Computed values

We ran r2SCAN+SOC on TiTa₂W₃ (Cmm2, no. 35) and found that its V/N is 17 Å3/atom.

We ran GGA-PBEsol on BaHfPb₂O₆ (P4mm, no. 99) and found that its V/N is 15 Å3/atom.

We ran SOGGA on GeSi₁₀C (P3m1, no. 156) (under biaxial strain of -2% in the (0001) plane) and found that its V/N is 18 Å3/atom.

We ran GGA-PBEsol on TiMoNbIr (F-43m, no. 216) and found that its V/N is 15 Å3/atom.

When BaSrZnN₂ (I4mm, no. 107) is calculated with MS0, the V/N is 21 Å3/atom.

We ran r²SCAN on Ag2CdSnSTe3 (Cm) (-2% uniaxial strain along [010]) and found that its V/N is 31 Å3/atom.

When Ti3Si4C7 (R3m) is calculated with MACE-MPA-0 (machine-learned potential), the V/N is 12 Å3/atom.

We ran r²SCAN on W3Zn (Pm-3n) and found that its V/N is 15 Å3/atom.

When Nb₃MoCN₂ (Immm, no. 71) is calculated with MACE-MPA-0 (machine-learned potential), the V/N is 12 Å3/atom.

We ran r²SCAN on CdLaZnIn₂ (I-4m2, no. 119) and found that its V/N is 25 Å3/atom.

We ran GGA-PBEsol on TiNb₅Sb₂ (P-4m2, no. 115) and found that its V/N is 18 Å3/atom.

We ran PET-OMAD-S (machine-learned potential) on ZnTeO₄ (P2/c, no. 13) and found that its V/N is 12 Å3/atom.